Computed values

Si(100)-(2×1), with one H on each dimer atom, reaction MoO2Cl2 → MoO2Cl* + Cl* (opening one of the surface's Si-Si bonds), 1.18 nm² cell
functional: r²SCAN+rVV10
remark: other bonds change too
bond distance of the new Mo-Si bond in the final state: 2.59 Å
bond distance of the new Cl-Si bond in the final state: 2.10 Å